| Formula | Space group | Method | Lowest optical phonon at the zone centre (negative if imaginary) [cm⁻¹] |
|---|---|---|---|
| ordered Mg0.25Cd0.5Hg0.25Te | Pm | SevenNet-0+D3(BJ) (machine-learned potential) | 20.59 |